Computed values

zinc-blende GaP (F-43m), Si on P's site, charge 0, spin 1/2, about Cs symmetry, nucleus: P with 4 Ga at 2.36 to 2.37 Å, 3.88 Å from the atom with the most spin, mean of 2 alike
functional: DFT-HSE06
remark: probably depends on the cell's size; sensitive to the k-mesh; the isotropic part lacks core polarization
A_iso(³¹P): 17.5 MHz
³¹P anisotropic hyperfine coupling constant b (A∥ = a + 2b): 21.3 MHz

ZB indium(III) phosphide, complex formed by a missing P atom and a Sn-for-In substitution, charge +1, spin 1/2, about Cs symmetry, nucleus: P with 4 In at 2.55 to 2.58 Å, 2.55 Å from the atom with the most spin, mean of 2 alike
functional: DFT-HSE06
remark: this charge is never the stable one; the isotropic part lacks core polarization
A_iso(³¹P): 93.0 MHz
³¹P anisotropic hyperfine coupling constant b (A∥ = a + 2b): 16.1 MHz